rev-vdW-DF2 gives the reaction Hf(NH3)I2* → Hf(NH3)I* + I* on Hf/N-terminated HfN(100) a dTS(Hf-I), breaking bond of 4.01 angstrom, an abs(ν_imag) at the TS, rigid slab of 58 1/cm, a transition-state net Bader charge of the adsorbate of -0.44 e and an E_ZPE(TS) − E_ZPE(IS) of -0.02 eV.